1. GaN(0001) with H background coverage around the reaction site, reaction H2O(g) + Cl* → OH* + HCl(g) (exchange with a surface group; the molecule's H atom bonds to the surface group's Cl atom, and the rest of the molecule stays on the surface) at a surface Ga atom, H-covered to 0.75 monolayer, next to an H-covered Ga, 1.05 nm² periodic surface cell: r2SCAN+rVV10 (remark: not checked against measurements) pre-reaction adsorption energy, negative when bound -1.64 eV, reaction energy after desorption of the gaseous product, relative to the separated reactants 0.83 eV
2. chromium-doped HfO2 in the polar Pca2_1 phase, Cr on 12.5% of cation sites with compensating V_O on 3.12% of O sites, unstressed, a single quasi-random Hf28Cr4O62 supercell, uniform P reversal in which polar and spacer layers trade places: GGA-PBEsol (remark: not checked against measurements) total energy change on polarization reversal with the dopant configuration frozen 36.9 meV per formula unit, ½ΔP on switching, c-axis component 44.6 μC/cm2
3. interstitial H near the interface of nitrided SiO2 on the polar faces of 4H-SiC, 4.7 Å into the 4H-SiC from interface 2, the C face, (000-1), of 4H-SiC against nitrided SiO2, bonded to 1 C at charge +1, bonded to 4 Si at charge -1: HSE (remark: one site in one model; a metastable level; this method missed its lab check; includes rebonding) vertical charge transition level (charge 0 to +1) above the valence-band maximum of 4H-SiC -0.18 eV, Franck-Condon shift in the final state of the 0 → +1 charge transition 2.52 eV, 1D configuration coordinate offset ΔQ, charge states +1/0 1.8 amu^½ Å
4. MgZn7Se8 (F-43m), interstitial Ta, an ordered alloy: HSE (remark: a lower state may be missing; this method missed its lab check on levels) 0–0 transition energy for electron capture starting from charge state +3 2.05 eV, d_FC (electron capture, initial charge state +3) 0.24 eV, avg. phonon energy (e⁻ capture at q = +3) 26 meV, lower bound to the Huang-Rhys S factor for electron capture at a centre in charge state +3 9.2, classical electron capture barrier for charge state +3 3.43 eV, photoluminescence peak energy for radiative recombination of a conduction-band electron with the defect in charge state +3 1.81 eV
5. amorphous In-Ga-Zn oxide (In:Ga:Zn = 3:1:2), In atom (bonded to 6 O; 3.60 Å from the defect) at interstitial H (charge -1; as H on metal; nearest metals Zn at 1.7 Å, In at 1.8 Å, In at 2.8 Å, In at 2.8 Å and Ga at 3.4 Å): r²SCAN (remark: such values missed their lab check, which had only other elements; a learned potential made the glass; usually not the lowest form at this charge; the sign means little, as η is near 1) ¹¹⁵In C_Q -191 MHz, EFG asymmetry parameter η 0.95
6. rutile tin dioxide (P42/mnm, tetragonal), zinc-nitrogen pair (Zn_{Sn}–N_{O}), charge -2, spin 1/2, about C2v symmetry, nucleus: Sn with 5 O at 2.07 to 2.10 Å and 1 N at 2.08 Å, 2.08 Å from the atom with the most spin, mean of 2 alike: DD-PBE0 on HSE06 geometries (remark: the isotropic part lacks core polarization) isotropic ¹¹⁹Sn hyperfine coupling constant A_iso 515 MHz, anisotropic ¹¹⁹Sn hyperfine coupling constant b (A∥ = a + 2b) 10.6 MHz
7. superlattice of alternating (001) layers of perovskite BaTiO3 and CaTiO3, 1 and 1 cation planes in turn, stress-free, space group Pmm2, pseudocubic axes a ≤ b: GGA-PBEsol (remark: not checked against measurements; its symmetry isn't settled) mean polar displacement Δ_Ti along a 0.000 Å, mean polar off-centring of titanium along the b axis 0.225 Å, average Ti polar off-centering along c 0.000 Å
8. amorphous InGaZnO4 (a-InGaZnO4), Zn atom (bonded to 4 O; 3.75 Å from the defect) at an O vacancy holding one H (charge -1; as H on metal; the missing O was bonded to 2 Ga and 1 Zn; nearest metals Ga at 1.5 Å, Ga at 1.5 Å, Zn at 2.0 Å, Zn at 3.8 Å and In at 3.8 Å): r²SCAN (remark: not checked against measurements; a learned potential made the glass; metals trap two of the electrons, and in HSE06 such forms are almost never as stable as charge +1; without the cell's charged background, about 0.2 eV higher per unit of positive charge; with the core hole its sign may differ) initial-state Zn 1s core-level binding energy shift relative to the Zn average in the defect-free film 0.06 eV, initial-state Zn 1s core-level shift (CLS) from the same atom's binding energy in the pristine structure -0.09 eV